Calculated properties

| formula | space group | system | method | remark | result |
|---|---|---|---|---|---|
| Al4PAs2Sb | #160 | pressurized to 1.5 GPa | HSE06 hybrid DFT | - | computed energy band gap 0.99 eV |
| TaVW4Mo2 | #115 | - | PET-MAD-S 1.6 (machine-learned potential) | - | E_form -0.09 eV/atom |
| CsAlC2S2O4 | P-1 | - | r2SCAN meta-GGA | doubtful: the cell and its end members may not have kept one structure | mixing energy relative to CsAlC2O6 and CsAlC2S6 in the R-3 structure 61.36 meV atom⁻¹ |
| zinc-blende BP | F-43m | -2.4% uniaxial strain along [001], other dimensions held | GFN1-xTB (tight binding) | - | strain energy per atom 6.676 meV atom⁻¹; uniaxial stress σ (positive in tension) -7.555 GPa |
| Ta2Pd | P4/nmm | +1.5% shear strain between [001] and [100] | HSEsol+SOC | - | density of states within about 0.2 eV of the Fermi energy 0.643 states/eV per atom; strain energy per atom 1.187 meV atom⁻¹; shear component of the stress tensor 1.537 GPa |
| MgAg2SnTe4 | I-42m | - | DFT (PBEsol) | - | wavenumber of the lowest-lying optical phonon at the Brillouin zone centre (negative if imaginary) 28.61 cm-1; κl,avg (300 K) 1.324 W/mK; lattice thermal conductivity perpendicular to the c axis at room temperature 1.407 W/mK; c-axis phonon thermal conductivity κph at room temperature 1.159 W/mK; lattice thermal conductivity (κxx + κyy + κzz)/3 at room temperature with one isotope per element 1.334 W/mK |
| Ti4RhCu | P4/mmm | - | PET-OMat-S (machine-learned potential) | - | E_form -0.36 eV/atom |
| TiNbRu3Al | #38 | - | MACE-MPA-0 (machine-learned potential) | - | wavenumber of the lowest-lying optical phonon at the Brillouin zone centre (negative if imaginary) 127.7 cm-1 |
| CsSrCO3F | #187 | ε_biax = +0.75% in the (11-20) plane | r²SCAN+D3(BJ)-ATM | - | strain energy per atom 0.568 meV atom⁻¹; half-trace of the in-plane stress tensor (compression negative) 0.685 GPa |
| ZrCrAu8 | P4/m | on the lattice of ZrTiAu8 | WC | - | net magnetization 0.35 μB/atom |
| Sr2SeTe | #166 | - | TPSSh | - | computed energy band gap 2.41 eV |
| ZrGe | #63 | - | DFT (PBEsol) | - | volume 18.3 Å^3/atom |